DFT results

## α-cristobalite SiO2(101) surface with 4.9 single silanol groups per nm², band of the Si-O stretch of OH bonded to Ga and Si (mixed with the Si-O stretch of OH bonded to Hf and Si; one mode per cell) at the reacting site after the step Ga-O-H* + HfCl4 → Ga-O-HfCl3* + HCl (earlier: GaMe3 binds at O-H and loses Me as CH4, then H2O replaces the grafted group's Me with OH, releasing CH4 (twice)), in-plane cell area of 1.6 nm²
DFT-PBEsol results
remark: another conformer than in r2SCAN+rVV10; the product may have lower forms
mean length of the stretching bonds: 1.683 Å